[LDA] antiperovskite Mn3InN (Pm-3m, #221): net moment per magnetic atom from a strain of 1% = 0.034 μB, magnetisation from a strain of 1% = 17 mT, gain of the unstrained order over the lowest collinear one = 62.7 meV per magnetic atom